Computed values

1. pristine am-InGaZnO$_{4}$ surface, In atom (in C6H15InN; bonded to 2 C and N, and to O of the surface) of reacted (3-dimethylaminopropyl)dimethylindium (split into C6H15InN (on O) and CH3 (on In)), surface coverage 0.86 nm⁻²: PBEsol ΔSCF on r2SCAN+rVV10 geometries (remark: not checked against measurements; one small patch, and a learned potential made the glass; other products may be lower) core-level In 3d5/2 binding-energy shift (relative to In bonded to 3 C and N in gaseous InMe2(dmp)) 1.09 eV